Simulation summary

With DFT (r2SCAN), we obtain for Na(BH$_4$)$_2$ (space group P-3m1) a net magnetic moment of 0.1 μB per atom.
Calculations on Ruddlesden-Popper SrLa$_2$Al$_2$O$_7$ with PBE0 yield a net magnetic moment of 0.0 μB per atom.
Calculations on Sr$_2$TiSnO$_6$ (space group P2$_1$/c) with DFT (r2SCAN) yield a volume of 13 Å³ per atom.
With DFT (r2SCAN), we obtain for Nb$_2$CuGa$_3$ (space group P6$_3$/mmc) a volume of 15 Å³ per atom.
Calculations on Mn$_3$CoNi$_3$Sn (space group Pmm2) with DFT-PBE yield a largest atomic moment of 3.54 μB, a magnetisation of 1.52 T, a size of the spin polarisation at Fermi level of 21 % and a lead of parallel spins over the best other order of 2 meV per magnetic atom.
With DFT (r2SCAN), we obtain for Li$_7$GaSi (space group P3m1) a net magnetic moment of 0.0 μB per atom.
With DFT-PBE, we obtain for TmMgAg (space group P-62m) (remark: 4f moments left out) a net magnetic moment of 0.0 μB per atom.
Calculations on Cu2PtCl6 (space group C2/m) with r2SCAN+rVV10 yield a bulk modulus of 23 GPa.
Calculations on WFeCo4Ga2 (space group I41/amd) with DFT (r2SCAN) yield a formation energy of -0.2 eV per atom.
With HSEsol, we obtain for MgAl$_2$Se$_4$ (space group P-3m1) a calculated band gap of 0.2 eV.
With an optimally tuned hybrid (PBE-based, with a spin-orbit correction), we obtain for KLiZnTe2 (space group I-4m2) a calculated excess of the least direct gap over the band gap, by the optimally tuned hybrid of 0.09 eV.
With PBEsol, quasi-harmonic to first order, we obtain for α-silver aluminate a mean linear thermal expansion at 300 K by PBEsol of 8.0 10⁻⁶/K, a mean linear thermal expansion from 300 to 1000 K by PBEsol of 9.7 10⁻⁶/K, a mean Grüneisen parameter at 300 K by PBEsol of 1.39 and a thermal pressure coefficient at 300 K by PBEsol of 3.87 MPa/K.
Calculations on Cs$_3$Gd$_2$O$_5$ (space group Pm) with DFT (r2SCAN) yield a formation energy of -2.4 eV per atom.
With DFT (r2SCAN), we obtain for CaRh4Be2Ge2 (space group I4/mmm) a net magnetic moment of 0.0 μB per atom.
Calculations on NaMoReO$_6$ (space group F-43m) with DFT-PBE yield a formation energy of -1.9 eV per atom.
Calculations on HfTi$_3$B$_4$C$_2$ (space group P6$_3$/mmc) (spin-restricted) with DFT (r2SCAN) yield a density of 6.70 g/cm³, a cohesive energy of 7.07 eV/atom and a states at Fermi level of 0.157 per eV per atom.
With r2SCAN+rVV10, we obtain for BaBiAuO$_2$ (space group P2$_1$/m) a volume of 22 Å³ per atom.
With DFT (r2SCAN), we obtain for double perovskite La₂NiRuO₆ a largest atomic moment of 1.57 μB and a lead of parallel spins over the best other order of -11 meV per magnetic atom.
With hybrid DFT (HSE06), we obtain for Ga$_2$Se$_2$S (space group Imm2) a calculated band gap of 2.5 eV.
Calculations on Hg$_3$Cd$_7$S$_8$Cl$_4$ (space group Cm) with r2SCAN+rVV10 yield a volume of 26 Å³ per atom.
With hybrid DFT (HSE06), we obtain for AuGaTe$_2$ (space group I-42d) a calculated least direct gap of 0.20 eV.
Calculations on Hf2W3Re (space group P63/mmc) with DFT (r2SCAN) yield a net magnetic moment of 0.0 μB per atom.
With DD-RSH-CAM with spin-orbit coupling, we obtain for rock salt magnesium selenide a calculated excess of the least direct gap over the band gap by DD-RSH-CAM of 1.00 eV.
With DFT (r2SCAN), we obtain for Y2Cu2HgTe5 (space group R3m) a calculated band gap of 0.6 eV.